Calculated properties

With DFT-r2SCAN, we obtain for (Li, In)-codoped w-ZnO with Li on 4.17% and In on 4.17% of cation sites (stress-free, one quasi-random Zn44Li2In2O48 cell, uniform polarization reversal through the layered hexagonal structure) (remark: not checked against measurements) a barrier height for polarization switching of 98.7 meV per formula unit, a relative energy of the reversed state (initial state = 0, dopants not redistributed) of 0.6 meV per formula unit and a spontaneous polarization P$_s$ (half the switched charge along c) of 83.5 μC/cm².
Calculations on the gas-phase reaction Al(CH3CH(CH3)O)(CH3)2 + Si(NH2)4 → Al(CH3)2(NH2) + Si(NH2)3(OCH(CH3)2) (second reactant: a molecular model of an amino group; surface modeled: silicon nitride) with ωB97X-D3(BJ) yield a ΔS$_{TS}$ (298 K, 1 bar, singlet, step 1 of 2, vs. separated reactants) of -224.1 J/(mol K) and a ΔZPE‡ relative to separated reactants (singlet path, step 1 of 2) of 11.9 kJ mol⁻¹.
Calculations on the reaction 1/2 [NiCl2]2(g) + 3 SiH3N(CH3)2(g) → NiSi2(s) + 3 CH3NCH2(g) + SiCl2(g) + 6 H2(g) with rev-vdW-DF2 (remark: this method missed its lab check, putting depositions too far uphill) yield an electronic contribution to the reaction energy of 1.93 eV, a Gibbs reaction energy at 200 °C, all gases at 1 bar each of -2.51 eV, a Gibbs reaction energy at 300 °C, all gases at 1 bar each of -3.27 eV and a Gibbs reaction energy at 400 °C, all gases at 1 bar each of -4.05 eV.
Calculations on tantalum at an interstitial site in hafnium zirconium oxide (HfZrO$_4$) [No. 2] (an ordered alloy) with DFT-HSE06 (remark: a lower state may be missing; spin-orbit coupling matters here, and is left out; less sure for a partly filled d or f shell; an unsure finite-size correction; the host's gap may be too narrow; this method missed its lab check) yield an ε(5+/4+) − E$_v$ of 2.17 eV and an E$_c$ − ε(5+/4+) of 3.28 eV.